formula	case	method	shortest Ag-Ag distance within the cluster [Å]	shortest distance to a surface F atom [Å]	net Bader charge on the cluster [e]	net Hirshfeld spin moment on the cluster [μB]	adhesion energy against the free cluster frozen in this shape (positive if bound) [eV]
Ag 2-atom cluster on α-cristobalite SiO2(101) with 4.9 F per square nanometre	lowest-energy flat-lying configuration	r²SCAN+rVV10	2.53	2.70	0.09	0.0	0.48